Calculated properties

Crystal	Symmetry	Functional	Formation enthalpy [eV per atom]
TaNb2Ga2C2	P63/mmc	r²SCAN	-0.56
Mg2ZnO3	Cmcm	r²SCAN	-2.52
K2Ba3F8	P-3m1	r2SCAN+rVV10	-3.79
V2GaC	P6_3/mmc	r²SCAN	-0.59